Computed values

We ran DFT-r2SCAN on the (001) face of BaGe2O5 (space group Cmce, orthorhombic) and found that its semilocal electron affinity is 2.18 eV and its semilocal ionisation energy is 5.01 eV.

When the (001) face of Mo2O14Ta2W (space group P1, triclinic) is calculated with r2SCAN+rVV10, the semilocal electron affinity is 6.13 eV and the semilocal ionisation energy is 9.04 eV.

When the (010) face of AuO3Se (space group P-1, triclinic) is calculated with r2SCAN+rVV10, the semilocal electron affinity is 4.93 eV and the semilocal ionisation energy is 6.20 eV.

When the (001) face of O22Re2W5 (space group P-1, triclinic) is calculated with r2SCAN+U+rVV10, the semilocal electron affinity is 7.07 eV and the semilocal ionisation energy is 8.96 eV.

We ran r2SCAN+rVV10 on the (110) face of H2O4Pb3 (space group I-4, tetragonal) and found that its semilocal electron affinity is 2.32 eV and its semilocal ionisation energy is 4.95 eV.

We ran r2SCAN+rVV10 on the (0001) face of Cd7Cl12F6Pb (space group P312, trigonal) and found that its semilocal electron affinity is 6.04 eV and its semilocal ionisation energy is 8.21 eV.

When the (001) face of AsSSi (space group P2/m, monoclinic) is calculated with r2SCAN+rVV10, the semilocal electron affinity is 4.23 eV and the semilocal ionisation energy is 5.15 eV.

When the (0001) surface of TbH2Cl (space group R-3m) is calculated with r2SCAN+rVV10 (remark: 4f levels left out), the semilocal electron affinity is 3.34 eV and the semilocal ionisation energy is 5.40 eV.

When the (010) face of GaO8Ti2V (space group P2/c, monoclinic) is calculated with r2SCAN+rVV10, the semilocal electron affinity is 5.99 eV and the semilocal ionisation energy is 8.19 eV.

We ran r2SCAN+rVV10 on the (110) surface of SrTa2N4 (space group Cmcm) (remark: about 0.4 eV less on a face of like energy) and found that its semilocal electron affinity is 3.71 eV and its semilocal ionisation energy is 4.26 eV.

We ran r2SCAN+rVV10 on the (010) surface of Cd3Te2Se (space group Cc) and found that its semilocal electron affinity is 4.59 eV and its semilocal ionisation energy is 5.64 eV.

When the (001) face of As3Ho2O12Tl (space group I41/a, tetragonal) is calculated with r2SCAN+rVV10 (remark: 4f levels left out), the semilocal electron affinity is 5.73 eV and the semilocal ionisation energy is 8.10 eV.

When the (001) face of KLiO (space group Pnma, orthorhombic) is calculated with DFT-r2SCAN, the semilocal electron affinity is -1.07 eV and the semilocal ionisation energy is 2.16 eV.

When the (001) face of Ba8S14Se2TiZr3 (space group C2/m, monoclinic) is calculated with r2SCAN+rVV10, the semilocal electron affinity is 4.02 eV and the semilocal ionisation energy is 4.63 eV.

When the (10-10) face of AlAs3Ga2Ge3O18 (space group P321, trigonal) is calculated with r2SCAN+rVV10, the semilocal electron affinity is 6.89 eV and the semilocal ionisation energy is 8.40 eV.

We ran r2SCAN+rVV10 on the (001) face of GeN3NaSi (space group P21, monoclinic) and found that its semilocal electron affinity is 0.81 eV and its semilocal ionisation energy is 4.80 eV.